Calculated properties

vdW-DF-C09 predicts that ReS₈V₂W (P-6m2) (with the lattice vectors of WMo₂ReS₈) has a net magnetic moment μ of 0.1 μB per atom.

PBE predicts that AgCeCuGe₂ (I-4m2) ((001) in-plane biaxial strain of -0.5%) has a net magnetic moment μ of 0.1 μB per atom.